{"formula": "amorphous oxide with a metal composition of In:Ga:Zn = 1:3:2", "case": "O atom (bonded to 1 In and 2 Ga; 3.69 Å from the defect) at an O vacancy holding one H (charge +1; as H on metal; the missing O was bonded to 2 Ga and 1 Zn; nearest metals Ga at 1.8 Å, Zn at 2.0 Å, Ga at 2.8 Å, Zn at 3.3 Å and Ga at 3.5 Å)", "xc": "r2SCAN meta-GGA", "remark": "such values missed their lab check; a learned potential made the glass; includes a lasting rearrangement of the glass", "¹⁷O quadrupole coupling C_Q (eQV_zz/h) [MHz]": 5.19, "EFG tensor asymmetry": 0.77}
{"formula": "SiH3Cl* dissociation to SiH2Cl* + H* on the Ti5Si3(0001) surface exposing both Si and Ti", "xc": "r2SCAN+rVV10//rev-vdW-DF2", "remark": "the same calculation in rev-vdW-DF2 missed its lab check; run without spin, with rev-vdW-DF2's change with spin added; the program warned about an electronic state; the saddle has no imaginary mode on a rigid slab; the barrier may be too low, as DFT didn't follow the whole path; it probably has a faster way to split", "activation barrier relative to the adsorbed reactant [eV]": 0.37}
{"formula": "sapphire (Al2O3)", "case": "O–Hf complex (O_{i}–Hf_{Al}), charge +2, spin 1/2, about C1 symmetry, nucleus: Hf with 7 O at 1.98 to 2.45 Å, part of the defect, 2.45 Å from the atom with the most spin", "xc": "r2SCAN on HSE06 geometries", "site spin magnetisation (Voronoi-cell integration) [electrons]": -0.003}
{"formula": "SiC", "sg": "P63mc, No. 186", "case": "Cu_Si at the Si core of the vacancy-type Frank partial dislocation, 4H polytype, b = 1/4[0001], u = ⟨11-20⟩, stacking-fault plane (0001), lowest-energy core model found, linear defect density 1 per 12.3 Å", "xc": "r2SCAN meta-GGA", "shortest interatomic distance from Cu in the bulk crystal (charge state -1) [Å]": 1.99, "Lowdin charge of Cu, bulk defect in charge state -1 [e]": 1.12, "Hirshfeld μ(Cu), bulk site, charge state -1 [μB]": 0.62}
{"formula": "bare Si(111), with adatoms and rest atoms (2×2)", "case": "In atom (in CH3In; bonded to C, and to 2 Si of the surface) of reacted InMe3 (split into CH3In (on Si) and 2 × CH3 (on Si)), coverage 0.65 per nm²", "xc": "HSE06 ΔSCF on r2SCAN+rVV10 geometries", "remark": "not checked against measurements; the real surface's full reconstruction is left out; other products may be lower", "In 3d5/2 binding energy shift relative to In bonded to 3 C in gas-phase trimethylindium [eV]": -1.91}
{"formula": "reaction IrCp(CO)2* → Ir(CO)2* + (Cp)* on Ir(211) precovered with 7.7 O per nm²", "case": "surface cell area 1.82 nm²", "xc": "harmonic transition-state theory on RPBE//rev-vdW-DF2", "remark": "an adsorbed state may be short-lived; the barrier may be too high, as the path starts above the reactants' lowest state; no saddle was found on the path; may be too fast, as any rise to the separated fragments isn't counted; the reactant is unbound in this method, so this means little", "log10 of the forward rate constant in s⁻¹ at 200 °C": 9.8, "log10 of the forward rate constant in s⁻¹ at 300 °C": 10.6, "log10 of the forward rate constant in s⁻¹ at 400 °C": 11.1}
{"formula": "aqueous cleavage of the Si-O bond of Si(NH2)(OH)2-OSiH3 (a cluster model of silicon oxynitride) by HO2⁻ (keeping its O-O bond)", "case": "explicit solvation by 3 further H2O, 1 mol dm⁻³ etchant, by an associative mechanism", "xc": "ωB97M-V/SMD//B3LYP-D4", "remark": "this method missed its lab check", "electronic energy of the reactant complex relative to the isolated reactants [kJ/mol]": -79.9, "electronic energy of TS1 (Si–O bond formation and H transfer) relative to the separated reactants [kJ/mol]": -32.4, "ΔE_elec of the first intermediate (adduct) vs. separated reactants [kJ/mol]": -70.5, "electronic energy of the second transition state (hydrogen transfer) with respect to the isolated reactants [kJ/mol]": -55.7, "ΔE_elec of INT2 (adduct) vs. separated reactants [kJ/mol]": -80.4, "E_elec of the Si–O bond-forming transition state TS3 relative to the sum of the isolated reactant energies [kJ/mol]": -49.6}
{"formula": "HfZrO4", "sg": "Pc, No. 7", "case": "N interstitial (N_{i}), overall spin moment 0 μB when the defect charge is -1, 1 μB when it is -2", "xc": "r2SCAN meta-GGA", "remark": "one charge is never the lowest (negative U); from an extrapolated curve; such values missed their lab check", "relaxation energy in charge state -2, from the equilibrium geometry of charge state -1 [eV]": 2.93, "S_HR in charge state -2, from the geometry of charge state -1": 66}
{"formula": "Al–P bond cleavage in Al(OH)2(H2O)-PH2 (a cluster model of AlP) by HBr in aqueous solution", "case": "extra explicit H2O: 3, etchant: 1 mol/L, preassociated, pathway: metal binds incoming ligand first", "xc": "ωB97M-V/SMD//B3LYP-D4", "remark": "this method missed its lab check; the change with temperature is unreliable; the metal has fewer neighbors than in many solids, so may react far more easily than its film; the metal may hold too few waters; ωB97M-V's barriers on metals are below measured ones", "overall free-energy barrier ΔG‡ (80 °C, largest climb from the reactants or any earlier minimum) [kJ/mol]": 42.2, "base-10 logarithm of the per-bond Eyring rate in s⁻¹ at 80 °C and a pre-associated etchant concentration of 1 mol L⁻¹": 6.6}
{"formula": "HfO2(-111) (monoclinic, hydroxylated, 2.3 terminal OH + 2.3 bridging OH + 2.3 H2O per nm²)", "case": "O atom (bonded to O and 2 Hf of the surface) of adsorbed atomic O, adsorbed at a surface density of 0.76 × 10¹⁴ per cm²", "xc": "HSE06 ΔSCF on r2SCAN+rVV10 geometries", "remark": "its lab check passed, but had no case like this; less sure, as electrons probably drifted into a level that the hole pulls down", "O 1s binding energy (referenced to the vacuum level of the adsorbate-free surface, calibrated to one measured line) [eV]": 537.18, "XPS chemical shift of O 1s from the substrate component [eV]": 2.46}
{"formula": "amorphous GeS2", "case": "one HF molecule, at one cell's bottleneck, in a ring of 8 Ge and 8 S atoms, centred 2.41 Å from the nearest atom of the undisturbed glass, closest contact H to S 1.97 Å", "xc": "transition-state theory on r2SCAN+rVV10", "remark": "not checked against measurements; a learned potential made the glass; uncertain by an order of magnitude or more; a real film may be far more permeable", "decimal logarithm of the permeability P (mol m⁻¹ s⁻¹ Pa⁻¹) of that simulation cell in the dilute-gas limit at 200 °C": -14.9, "decimal logarithm of the permeability P (mol m⁻¹ s⁻¹ Pa⁻¹) of that simulation cell in the dilute-gas limit at 400 °C": -14.9}
{"formula": "clean GaAs(111)B-2×2", "case": "reaction Zn(C2H5)2(g) → ZnC2H5* + C2H5* (dissociative adsorption) at two atoms of one trimer (bare As and bare As), 1.66 nm² cell", "xc": "transition-state theory on r2SCAN+rVV10", "remark": "this method missed its lab check on barriers", "log rate (base 10, s⁻¹ per free site) with the gas at 1 Torr as the initial state, at 400 °C": -1.3, "log rate (base 10, s⁻¹ per free site) with the gas at 1 Torr as the initial state, at 550 °C": -1.0, "log rate (base 10, s⁻¹ per free site) with the gas at 1 Torr as the initial state, at 700 °C": -0.7, "log10 of the rate coefficient in s⁻¹ for crossing the barrier out of the adsorbed state at 400 °C": 7.6, "log10 of the rate coefficient in s⁻¹ for crossing the barrier out of the adsorbed state at 550 °C": 8.5, "log10 of the rate coefficient in s⁻¹ for crossing the barrier out of the adsorbed state at 700 °C": 9.1}
{"formula": "hydroxylated anatase TiO2(001), with 4.7 terminal OH per nm²", "case": "I atom (in I3Ti; bonded to Ti; accepting an H bond from O; one of 3 alike) of the adsorbed product of the step O-H* + TiI4 → O-TiI3* + HI, coverage 0.78 per nm²", "xc": "PBEsol ΔSCF on r2SCAN+rVV10 geometries", "remark": "its lab check passed, but had no case like this; the real surface's full reconstruction is left out; the product may have lower forms", "I 3d5/2 binding energy (referenced to the vacuum level of the adsorbate-free surface, calibrated to one measured line) [eV]": 624.42}
{"formula": "oxygen vacancy (V_O) close to the interface of gallium-terminated GaAs(001) with Al2O3", "case": "4.7 Å into the amorphous Al2O3 from interface 2, the lower cation-terminated (001) face of GaAs against Al2O3, at a site bonded to 4 Al", "xc": "TASK", "remark": "one site in one model; one charge is only metastable; includes a wider rearrangement of the stack; not converged with the cell's size; a lower structure may be missing; the same calculation in HSE06 missed its lab check", "thermodynamic charge transition level ε(+2/+1) referenced to the GaAs valence band maximum [eV]": 1.67}
{"formula": "amorphous In-Ga-Zn oxide (In:Ga:Zn = 1:4:1)", "case": "O atom (of a hydroxyl; neighbours Ga at 1.93 Å (which has 5 O), In at 2.30 Å (6 O); H at 0.967 Å; 0.97 Å from the defect) at interstitial H (charge +1; as a hydroxyl; nearest metals Ga at 2.4 Å, In at 2.8 Å, Ga at 2.8 Å, Ga at 3.0 Å and In at 3.1 Å), 1 eV broadening, energy scale calibrated to ZnO's measured peak", "xc": "r2SCAN with a full core hole", "remark": "not checked against measurements; a learned potential made the glass", "oxygen K-edge photoabsorption cross section at peak 1 of 4 [Mb]": 1.64, "O K-edge XAS peak cross-section (peak 2 of 4) [Mb]": 0.77, "O K-edge NEXAFS cross section at the 3rd of 4 maxima [Mb]": 0.73, "O K-edge XAS intensity at the top of peak 4 of 4 (as a cross section) [Mb]": 0.47}
{"formula": "ZB InP", "case": "vacancy–Se complex (V_{In}–Se_{P}), charge -1, spin 1/2, about Cs symmetry, nucleus: In with 4 P at 2.55 to 2.57 Å, 2.55 Å from the atom with the most spin", "xc": "HSE06 hybrid DFT", "site spin magnetisation (Voronoi-cell integration) [electrons]": 0.002, "s-orbital spin population in the atom's PAW sphere [electrons]": -0.004, "spin-up minus spin-down p occupation in the atom's PAW sphere [electrons]": -0.007, "integrated d spin density inside the atomic PAW sphere [electrons]": 0.009}
{"formula": "amorphous Ga2O3", "case": "Ga atom (with a share of the trapped electrons; neighbours O at 1.88, 1.95 and 1.97 Å; nearest metal Ga at 2.42 Å; 1.38 Å from the defect) at an O vacancy with one H 2.1 Å away (charge -1; as H on metal; the missing O was bonded to 3 Ga; the metals nearest to the vacant site are Ga at 1.4 Å, Ga at 1.6 Å, Ga at 2.2 Å, Ga at 3.2 Å and Ga at 3.6 Å)", "xc": "r2SCAN meta-GGA", "remark": "a learned potential made the glass; metals trap two of the electrons", "sphere-projected s population difference for the same atom (defective minus defect-free)": 0.14}
{"formula": "amorphous InGaZnO4 with 6.9 OH/nm²", "case": "band of the Si-H stretch of SiH3 bonded to O (the 2nd highest in wavenumber of 3 such; one mode per cell) at the reacting site before the step O-SiH3* + H2O → O-SiH2(OH)* + H2 (earlier: SiH3(NiPr2) binds at O-H and loses NiPr2 as HNiPr2), cell area 1.2 nm²", "xc": "DFT (PBEsol)", "remark": "such values missed their lab check in r2SCAN+rVV10; one small patch, and a learned potential made the glass", "harmonic frequency [cm-1]": 2115}
{"formula": "GeH2(GeH3)-GeH3 + F⁻ reaction in water (Ge-Ge cleavage, Ge cluster model)", "case": "6 additional explicit water molecules, 1 M etchant, direct pathway without adduct formation", "xc": "ωB97M-V/SMD//B3LYP-D4", "remark": "this method missed its lab check; ωB97M-V's barriers for Ge and SiGe are far above those from measured etch rates", "gas-phase electronic term ΔE‡_gas of the Gibbs energy of activation at 25 °C [kJ/mol]": 64.6, "implicit solvation contribution to the free energy barrier at 25 °C [kJ/mol]": 44.2, "ZPE contribution to ΔG‡ at 25 °C [kJ/mol]": -13.2, "thermal enthalpy term ΔH‡_therm of the Gibbs energy of activation at 25 °C [kJ/mol]": 3.3, "entropic contribution (−TΔS‡) to the Gibbs free energy of activation at 25 °C [kJ/mol]": 46.7}
{"formula": "rutile SnO2", "case": "Os-on-Sn substitution (Os_{Sn}), overall spin moment 1 μB when the defect charge is +3, 0 μB when it is +2", "xc": "HISS", "remark": "such barriers missed their lab check, and real ones can be far lower", "classical electron capture barrier at charge +3 from the configuration coordinate diagram [eV]": 2.21, "electron capture barrier from Marcus theory (initial charge state +3) [eV]": 2.35, "classical barrier to hole trapping by the defect in charge state +2, from configuration-coordinate curves [eV]": 0.06, "Marcus barrier for valence-band hole capture by the +2 charge state [eV]": 0.06}
{"formula": "splitting of surface-bound Ta(CH3OH)(CH3O)(NH2) into surface-bound Ta(CH3O)(NH2) and CH3OH on the nitrogen-terminated (10-11) face of the epsilon phase of TaN", "xc": "harmonic transition-state theory on RPBE//rev-vdW-DF2", "log10 of the forward rate constant in s⁻¹ at 200 °C": 11.4, "log10 of the forward rate constant in s⁻¹ at 300 °C": 11.9, "log10 of the forward rate constant in s⁻¹ at 400 °C": 12.3, "log10 of the backward rate constant in site⁻¹ s⁻¹ at 300 °C and unit coverages": 6.9}
{"formula": "adsorbate-free Co(0001)", "case": "O atom (bonded to H and O) of intact adsorbed H2O2, adsorbed at a surface density of 1.19 × 10¹⁴ per cm²", "xc": "RPBE ΔSCF on r2SCAN+rVV10 geometries", "remark": "not checked against measurements; at best metastable, as a reacted form is lower", "O 1s core-level shift relative to O bonded to H and O in gas-phase H2O2 (adsorbate-free surface's work function added) [eV]": -4.46}
{"formula": "solid Pd(C7H5O2)2 (C7H5O2 has SMILES O=c1cccccc1[O-])", "case": "P21/c molecular crystal with 4 formula units in the primitive unit cell", "xc": "PBE0-D4//rev-vdW-DF2", "remark": "the same calculation in rev-vdW-DF2 missed its lab check on differences between like compounds; melting and decomposition are ignored; this method overstates metal-organics' vapor pressures, on average over tenfold", "log10(p_vap/Pa) at 25 °C": -10.1, "log10(p_vap/Pa) at 225 °C": 0.5, "log10(p_vap/Pa) at 275 °C": 1.9, "log10(p_vap/Pa) at 325 °C": 3.1, "sublimation point at 1 Torr [K]": 558}
{"formula": "Hf adatom at a close-packed Cu(100) step", "xc": "r2SCAN+rVV10", "remark": "this method missed its lab check on metal adatoms; the adatom is metastable, as it's lower once it enters or rearranges the surface", "ΔE_ads at the bottom of the step, from the free atom (negative for exothermic adsorption) [eV]": -5.648}
{"formula": "substitution of Ti by Ta at the coherent interface formed by C54 TiSi2(001) and the O-terminated (0001) surface of α-quartz SiO2", "case": "one solute atom per 0.59 nm², matched at 1:1 surface cells, rotated by 0.1°, SiO2 strained by -2.9% and -3.4%, with a the shortest axis and c the longest", "xc": "RPBE", "remark": "not checked against measurements; an idealized interface, with no sites tried inside the SiO2", "impurity segregation energy at the most favourable site with respect to a substitutional lattice site in bulk TiSi2 (negative = exothermic) [eV]": 0.13}
{"formula": "SiHI2 adsorbed on the Si-terminated Mo3Si(110) surface precovered with 11.8 Si atoms/nm²", "case": "surface cell area 1.35 nm²", "xc": "r2SCAN+rVV10//rev-vdW-DF2", "remark": "the same calculation in rev-vdW-DF2 missed its lab check on clean surfaces; an adsorbed state may be short-lived", "coverage-induced change in adsorption energy from the clean surface (positive if weaker) [eV]": 0.68}
{"formula": "F on O's site in amorphous Ga-Zn oxide (Ga:Zn = 5:1)", "xc": "DD-PBE0", "remark": "a learned potential made the glass; not checked against measurements", "standard deviation of the ε(+1/-1) transition level across defect sites [eV]": 0.25}
{"formula": "the aqueous cleavage of the Si-O bond of Si(C6H5)(OH)2-OSiH3 (a cluster model of a low-k film or a silane's monolayer) by H3PO4", "case": "3 further explicit waters, etchant at 1 mol/L, associative path", "xc": "PBE0-D3(BJ)/SMD//B3LYP-D4", "remark": "this method missed its lab check; the change with temperature is unreliable", "log10 k (Eyring, per bond, k in s⁻¹, 80 °C, 1 M etchant)": 1.3, "log10 k (Eyring, per bond, k in s⁻¹, 160 °C, 1 M etchant)": 1.6}
{"formula": "the aqueous cleavage of the Si-N bond of Si(CH2SiH3)(OH)2-NHSiH3 (a cluster model of SiCN) by HF with HCl", "case": "3 further explicit waters, etchant at 1 mol/L, its parts already together, associative path", "xc": "ωB97M-V/SMD//B3LYP-D4", "remark": "this method missed its lab check", "Gibbs free energy of the reactant complex relative to the separated reactants at 25 °C [kJ/mol]": -0.6, "first transition-state free energy referenced to the reactants at infinite separation (silicon–fluorine bond formation, 25 °C) [kJ/mol]": 22.0, "ΔG of the adduct intermediate with respect to the separate reactants at 25 °C [kJ/mol]": -14.5, "Gibbs energy at 25 °C of the second transition state, where the silicon–nitrogen bond breaks, referenced to infinitely separated reactants [kJ/mol]": -12.3, "free energy of the product complex with respect to the isolated reactants at 25 °C [kJ/mol]": -78.2}
{"formula": "amorphous In-Zn oxide (In:Zn = 5:1)", "case": "In atom (with a share of the trapped electrons; neighbours O at 2.06, 2.14 and 2.21 Å; nearest metal In at 2.94 Å; 1.52 Å from the defect) at an O vacancy with one H 2.8 Å away (charge -1; as H on metal; the missing O was bonded to 3 In; the metals nearest to the vacant site are In at 1.5 Å, In at 1.9 Å, In at 2.3 Å, In at 2.8 Å and In at 3.4 Å)", "xc": "LAK ΔSCF on r2SCAN geometries", "remark": "not checked against measurements; a learned potential made the glass; metals trap two of the electrons, and in HSE06 such forms are almost never as stable as charge +1; without the cell's charged background, about 0.2 eV higher per unit of positive charge", "In 3d core-level binding energy shift relative to the In average in the defect-free film [eV]": 0.15}
{"formula": "TiSi2", "sg": "Fddd, No. 70", "case": "rhodium atoms randomly occupying titanium lattice sites, 36% of Ti sites, equivalent to 11.9 per 100 total lattice sites, no thermal vibrations, isotropic average", "xc": "r2SCAN + Kubo-Greenwood on PBEsol geometries", "residual electrical resistivity [micro-ohm cm]": 263, "residual electrical resistivity normalized by defect concentration [μΩ cm per % of sites]": 22}
{"formula": "WO2* → WO* + O* on Si-terminated tetragonal WSi2(112) with 12.1 O/nm² preadsorbed", "case": "surface cell area 1.24 nm²", "xc": "harmonic transition-state theory on RPBE//rev-vdW-DF2", "remark": "the surface itself rearranges; the layer rearranges into a higher form than its reference, and a lower one may exist; may include a further rebuilding of the surface; no saddle, and the path may rise further", "log10 of the backward rate constant in site⁻¹ s⁻¹ at 300 °C and unit coverages": 6.8}